At the GGA-PBE level, ordered Si<sub>2</sub>Sn<sub>0.5</sub>Ge<sub>0.5</sub>C (No. 6) (1:1 superlattice) shows a D<sub>calc</sub> of 3.996 g/cm3, a nearest-neighbor distance averaged over all atoms of 2.059 Å, a cell parameter a of 5.139 Å, a unit-cell parameter b of 3.637 Å, a lattice parameter c of 7.286 Å and an interaxial angle β in the conventional cell of 90.36 °.

According to GGA-PBE, Cs<sub>4</sub>LiAgBi<sub>2</sub> (No. 12) (1:1 superlattice) has a D<sub>calc</sub> of 4.775 g/cm3, a nearest-neighbor distance averaged over all atoms of 3.404 Å, a cell parameter a of 8.946 Å, a unit-cell parameter b of 11.94 Å, a lattice parameter c of 6.933 Å and an interaxial angle β in the conventional cell of 90.10 °.

At the PBE+D3(BJ) level, ZrSnSSe<sub>3</sub> (No. 156) (1:1 superlattice) shows a D<sub>calc</sub> of 5.425 g/cm3, a nearest-neighbor distance averaged over all atoms of 2.661 Å, a cell parameter a of 3.759 Å, a lattice parameter c of 11.98 Å, an average distance from Sn to its 6 nearest neighbors of 2.707 Å and an average distance from Zr to its 6 nearest neighbors of 2.638 Å.

At the GGA-PBEsol level, CsSnBrCl<sub>2</sub> perovskite (No. 123) shows a D<sub>calc</sub> of 3.795 g/cm3, a nearest-neighbor distance averaged over all atoms of 3.012 Å, a cell parameter a of 5.509 Å, a lattice parameter c of 5.802 Å and an average distance from Cl to its 2 nearest neighbors of 2.755 Å.

At the GGA-PBEsol level, Al2AsP (P3m1) (1 + 1 superlattice) shows a D<sub>calc</sub> of 3.058 g/cm3, a nearest-neighbor distance averaged over all atoms of 2.397 Å, a cell parameter a of 3.937 Å, a lattice parameter c of 6.468 Å, an average distance from P to its 4 nearest neighbors of 2.391 Å and an average distance from As to its 4 nearest neighbors of 2.441 Å.

At the LDA level, ordered Cd<sub>0.25</sub>Zn<sub>0.75</sub>S<sub>0.5</sub>Te<sub>0.5</sub> (No. 156) shows a D<sub>calc</sub> of 5.443 g/cm3, a nearest-neighbor distance averaged over all atoms of 2.428 Å, a cell parameter a of 4.038 Å, a lattice parameter c of 13.56 Å and an average distance from S to its 4 nearest neighbors of 2.402 Å.

According to GGA-PBE, GaSbSe<sub>3</sub> (No. 9) has a D<sub>calc</sub> of 4.848 g/cm3, a nearest-neighbor distance averaged over all atoms of 2.489 Å, a cell parameter a of 11.19 Å, a unit-cell parameter b of 7.543 Å, a lattice parameter c of 7.295 Å and an interaxial angle β in the conventional cell of 107.6 °.

According to GGA-PBEsol, In3Ga3P5As (Cm) (1 + 1 superlattice) has a D<sub>calc</sub> of 4.692 g/cm3, a nearest-neighbor distance averaged over all atoms of 2.408 Å, a cell parameter a of 6.969 Å, a unit-cell parameter b of 12.07 Å, a lattice parameter c of 6.987 Å and an interaxial angle β in the conventional cell of 109.4 °.